Calculations on CaRuSn (P4/nmm, #129) with HSE12s yield a density of states within about 0.2 eV of the Fermi level of 0.237 states/eV per atom.
Calculations on MoRh5 (P-62m, #189) with HSE06 yield a density of states within about 0.2 eV of the Fermi level of 0.690 states/eV per atom.